Simulation summary

Within binary-encounter-Bethe (BEB) theory on G0W0 levels//ωB97X-D3(BJ), gaseous SnMe2Br2 (name: dibromodimethyltin) (remark: not checked against measurements) is found to have a total ionisation cross section σ_ion for 100 eV electrons of 17.7 Å², a total ionisation cross section σ_ion for 200 eV electrons of 13.2 Å², a total ionisation cross section σ_ion for 500 eV electrons of 7.42 Å² and a total ionisation cross section σ_ion for 1000 eV electrons of 4.41 Å². Within binary-encounter-Bethe (BEB) theory on G0W0 levels//ωB97X-D3(BJ), gaseous Ge(iPr)Cl3 (name: trichloro(isopropyl)germane) (remark: not checked against measurements) is found to have a total ionisation cross section σ_ion for 100 eV electrons of 20.8 Å², a total ionisation cross section σ_ion for 200 eV electrons of 16.1 Å², a total ionisation cross section σ_ion for 500 eV electrons of 9.20 Å² and a total ionisation cross section σ_ion for 1000 eV electrons of 5.51 Å². gaseous MgClBr (name: bromochloromagnesium) was studied in binary-encounter-Bethe (BEB) theory on G0W0 levels//ωB97X-D3(BJ) (remark: not checked against measurements), where its total ionisation cross section σ_ion for 100 eV electrons equals 9.59 Å², its total ionisation cross section σ_ion for 200 eV electrons equals 7.08 Å², its total ionisation cross section σ_ion for 500 eV electrons equals 3.92 Å² and its total ionisation cross section σ_ion for 1000 eV electrons equals 2.32 Å². Within binary-encounter-Bethe (BEB) theory on G0W0 levels//ωB97X-D3(BJ), gaseous SiF3(OtBu) (name: (tert-butoxy)trifluorosilane) (remark: not checked against measurements) is found to have a total ionisation cross section σ_ion for 100 eV electrons of 17.6 Å², a total ionisation cross section σ_ion for 200 eV electrons of 14.9 Å², a total ionisation cross section σ_ion for 500 eV electrons of 9.25 Å² and a total ionisation cross section σ_ion for 1000 eV electrons of 5.74 Å². Within binary-encounter-Bethe (BEB) theory on G0W0 levels//ωB97X-D3(BJ), gaseous [GaH3]2 (name: gallium trihydride dimer) (remark: not checked against measurements) is found to have a total ionisation cross section σ_ion for 100 eV electrons of 8.43 Å², a total ionisation cross section σ_ion for 200 eV electrons of 6.95 Å², a total ionisation cross section σ_ion for 500 eV electrons of 4.48 Å² and a total ionisation cross section σ_ion for 1000 eV electrons of 2.91 Å². gaseous HfCl4(NMe3) (name: tetrachloro(trimethylamine)hafnium) was studied in binary-encounter-Bethe (BEB) theory on G0W0 levels//ωB97X-D3(BJ) (remark: not checked against measurements), where its total ionisation cross section σ_ion for 100 eV electrons equals 27.8 Å², its total ionisation cross section σ_ion for 200 eV electrons equals 21.7 Å², its total ionisation cross section σ_ion for 500 eV electrons equals 12.5 Å² and its total ionisation cross section σ_ion for 1000 eV electrons equals 7.55 Å². Within binary-encounter-Bethe (BEB) theory on G0W0 levels//ωB97X-D3(BJ), gaseous HC3N (name: cyanoacetylene) (remark: not checked against measurements) is found to have a total ionisation cross section σ_ion for 100 eV electrons of 6.89 Å², a total ionisation cross section σ_ion for 200 eV electrons of 5.60 Å², a total ionisation cross section σ_ion for 500 eV electrons of 3.35 Å² and a total ionisation cross section σ_ion for 1000 eV electrons of 2.04 Å². Within binary-encounter-Bethe (BEB) theory on G0W0 levels//ωB97X-D3(BJ), gaseous GaCl3(py) (name: trichloro(pyridine)gallium) (remark: not checked against measurements) is found to have a total ionisation cross section σ_ion for 100 eV electrons of 24.5 Å², a total ionisation cross section σ_ion for 200 eV electrons of 19.6 Å², a total ionisation cross section σ_ion for 500 eV electrons of 11.7 Å² and a total ionisation cross section σ_ion for 1000 eV electrons of 7.20 Å². Within binary-encounter-Bethe (BEB) theory on G0W0 levels//ωB97X-D3(BJ), gaseous Si(CF3)3 (name: tris(trifluoromethyl)silicon) (remark: not checked against measurements) is found to have a total ionisation cross section σ_ion for 100 eV electrons of 17.1 Å², a total ionisation cross section σ_ion for 200 eV electrons of 15.8 Å², a total ionisation cross section σ_ion for 500 eV electrons of 10.5 Å² and a total ionisation cross section σ_ion for 1000 eV electrons of 6.67 Å². gaseous [NbCl5]2 (name: niobium pentachloride dimer) was studied in binary-encounter-Bethe (BEB) theory on G0W0 levels//ωB97X-D3(BJ) (remark: not checked against measurements), where its total ionisation cross section σ_ion for 100 eV electrons equals 41.1 Å², its total ionisation cross section σ_ion for 200 eV electrons equals 31.7 Å², its total ionisation cross section σ_ion for 500 eV electrons equals 18.2 Å² and its total ionisation cross section σ_ion for 1000 eV electrons equals 10.9 Å². Within binary-encounter-Bethe (BEB) theory on G0W0 levels//ωB97X-D3(BJ), gaseous GeMeBr3 (name: tribromo(methyl)germane) (remark: not checked against measurements) is found to have a total ionisation cross section σ_ion for 100 eV electrons of 17.7 Å², a total ionisation cross section σ_ion for 200 eV electrons of 13.2 Å², a total ionisation cross section σ_ion for 500 eV electrons of 7.37 Å² and a total ionisation cross section σ_ion for 1000 eV electrons of 4.37 Å². gaseous BHMeCl (name: chloro(methyl)borane) was studied in binary-encounter-Bethe (BEB) theory on G0W0 levels//ωB97X-D3(BJ) (remark: not checked against measurements), where its total ionisation cross section σ_ion for 100 eV electrons equals 8.44 Å², its total ionisation cross section σ_ion for 200 eV electrons equals 6.53 Å², its total ionisation cross section σ_ion for 500 eV electrons equals 3.75 Å² and its total ionisation cross section σ_ion for 1000 eV electrons equals 2.25 Å². Within binary-encounter-Bethe (BEB) theory on G0W0 levels//ωB97X-D3(BJ), gaseous ZrHF3 (name: trifluorohydridozirconium) (remark: not checked against measurements) is found to have a total ionisation cross section σ_ion for 100 eV electrons of 7.84 Å², a total ionisation cross section σ_ion for 200 eV electrons of 7.00 Å², a total ionisation cross section σ_ion for 500 eV electrons of 4.54 Å² and a total ionisation cross section σ_ion for 1000 eV electrons of 2.87 Å². gaseous BiH3 (name: bismuth trihydride) was studied in binary-encounter-Bethe (BEB) theory on G0W0 levels//ωB97X-D3(BJ) (remark: not checked against measurements), where its total ionisation cross section σ_ion for 100 eV electrons equals 5.72 Å², its total ionisation cross section σ_ion for 200 eV electrons equals 4.07 Å², its total ionisation cross section σ_ion for 500 eV electrons equals 2.19 Å² and its total ionisation cross section σ_ion for 1000 eV electrons equals 1.28 Å². gaseous PCl2(OiPr) (name: dichloro(isopropoxy)phosphine) was studied in binary-encounter-Bethe (BEB) theory on G0W0 levels//ωB97X-D3(BJ) (remark: not checked against measurements), where its total ionisation cross section σ_ion for 100 eV electrons equals 19.4 Å², its total ionisation cross section σ_ion for 200 eV electrons equals 15.3 Å², its total ionisation cross section σ_ion for 500 eV electrons equals 8.89 Å² and its total ionisation cross section σ_ion for 1000 eV electrons equals 5.36 Å². Within binary-encounter-Bethe (BEB) theory on G0W0 levels//ωB97X-D3(BJ), gaseous IrO2F (name: fluorodioxoiridium) (remark: not checked against measurements) is found to have a total ionisation cross section σ_ion for 100 eV electrons of 9.03 Å², a total ionisation cross section σ_ion for 200 eV electrons of 7.92 Å², a total ionisation cross section σ_ion for 500 eV electrons of 5.06 Å² and a total ionisation cross section σ_ion for 1000 eV electrons of 3.18 Å².